Computed values

Q: What does DFT-r2SCAN give for dilute-limit Cu incorporation in TaW3 (Immm, orthorhombic)?
A: The Cu solution enthalpy is 1.89 eV, the solution energy of Cu at the solubility limit is 1.89 eV, the Cu solute misfit volume ΔV is -2.3 Å^3 and the heat of solution at saturation minus that from the element is 0.00 eV.

Task: estimate the DFT-r2SCAN result for dilute-limit Cu incorporation in UCoC2 (P4/nmm, tetragonal).
Answer: Cu solution enthalpy 0.79 eV, solution energy of Cu at the solubility limit 0.79 eV, Cu solute misfit volume ΔV 3.4 Å^3 and heat of solution at saturation minus that from the element 0.00 eV

Task: estimate the DFT-r2SCAN result for dilute-limit Cu incorporation in Ti4VC2N3 (C2/m, monoclinic).
Answer: Cu solution enthalpy 2.64 eV, solution energy of Cu at the solubility limit 2.64 eV, Cu solute misfit volume ΔV 1.3 Å^3 and heat of solution at saturation minus that from the element 0.00 eV

Task: estimate the DFT-r2SCAN result for a dilute Cu solute in TiW2C2 (R-3m).
Answer: Cu solution enthalpy 1.86 eV, solution energy of Cu at the solubility limit 1.86 eV, Cu solute misfit volume ΔV -1.1 Å^3 and heat of solution at saturation minus that from the element 0.00 eV